Computed values

PBEsol run on gamma-TeO2 (space group P212121) finished: hole mass (harmonic mean over directions) = 3.050 m_e
GAM run on ordered MgP0.5As1.5 (space group No. 36) (remark: doubtful) finished: hole mass (harmonic mean over directions) = 0.597 m_e
HLE16 run on Pb3MgS4 (space group P4/mmm), +3% biaxial strain in the (001) plane, other dimensions held finished: hole mass (harmonic mean over directions) = 0.270 m_e
r2SCAN run on Al3Ga4As7 (space group No. 146) finished: hole mass (harmonic mean over directions) = 0.188 m_e
PBEsol run on InAl5P2As4 (space group No. 156), -1% uniaxial strain parallel to [1-100] finished: hole mass (harmonic mean over directions) = 0.269 m_e, energy relative to the unstrained cell = 0.752 meV/atom, uniaxial stress, positive in tension = -1.035 GPa
PBEsol run on Ag2SiS3 (space group P21/c) finished: hole mass (harmonic mean over directions) = 1.619 m_e
PBEsol run on Al5GaInP7 (space group No. 160) finished: hole mass (harmonic mean over directions) = 0.380 m_e, shear modulus (Hill average) = 43.96 GPa, Young's modulus (Hill average) = 112.1 GPa, elastic constant C11 = 149.9 GPa, elastic constant C12 = 53.77 GPa
r2SCAN run on Al4GaBP6 (space group No. 8), +2% uniaxial strain parallel to [010] finished: hole mass (harmonic mean over directions) = 0.397 m_e, energy relative to the unstrained cell = 3.363 meV/atom, uniaxial stress, positive in tension = 2.834 GPa
PBEsol run on ZnCd5MgTe7 (space group No. 160) finished: hole mass (harmonic mean over directions) = 0.193 m_e
HLE16 run on VTiSc2O6 (space group No. 146) (remark: not the ground state; doubtful) finished: hole mass (harmonic mean over directions) = 6.360 m_e
r2SCAN+D3(BJ) run on ordered WSe1.25Te0.75 (space group No. 8), +3.6% uniaxial strain parallel to [010] finished: hole mass (harmonic mean over directions) = 0.885 m_e, energy relative to the unstrained cell = 13.42 meV/atom, uniaxial stress, positive in tension = 5.144 GPa
HSE06+D3 run on HgB2C8N8 (space group No. 164), P = 1 GPa (remark: doubtful) finished: hole mass (harmonic mean over directions) = 3.119 m_e
r2SCAN run on anorpiment (As2S3) (space group P-1), at 2 GPa finished: hole mass (harmonic mean over directions) = 1.154 m_e, median energy of the optical transitions = 5.163 eV
PBEsol run on Ca4N2HCl (space group No. 166) (remark: doubtful) finished: hole mass (harmonic mean over directions) = 2.702 m_e
OFR2 run on ordered TlBr0.8I0.2 (space group No. 12) (remark: doubtful) finished: hole mass (harmonic mean over directions) = 0.458 m_e
PBEsol run on Al6BAs7 (space group No. 160) finished: hole mass (harmonic mean over directions) = 0.177 m_e
r2SCAN run on orthorhombic Ta3N5, under biaxial strain of -0.5% in the (100) plane finished: hole mass (harmonic mean over directions) = 0.559 m_e, energy relative to the unstrained cell = 0.842 meV/atom, mean in-plane stress, positive in tension = -1.914 GPa
TASK run on wolframite-type MgMoO4 (space group P2/c) (remark: doubtful) finished: hole mass (harmonic mean over directions) = 2.894 m_e
rev-vdW-DF2 run on CO2 phase III, P = 4 GPa finished: hole mass (harmonic mean over directions) = 2.257 m_e
PBEsol run on CdAl2O4 (space group P21/m) (remark: doubtful) finished: hole mass (harmonic mean over directions) = 0.915 m_e
GLLB-SC run on ilmenite-type LiNbO3 (space group R-3) finished: hole mass (harmonic mean over directions) = 2.240 m_e
WC run on SnAl2ZnN4 (space group No. 8) finished: hole mass (harmonic mean over directions) = 0.542 m_e
SCAN+rVV10 run on Si3GeC2 (space group Cmc21) finished: hole mass (harmonic mean over directions) = 0.554 m_e
PBEsol run on cubic Hf3N4, +2.4% axial strain along [111] at fixed cross-section finished: hole mass (harmonic mean over directions) = 0.528 m_e, energy relative to the unstrained cell = 7.487 meV/atom, uniaxial stress, positive in tension = 8.920 GPa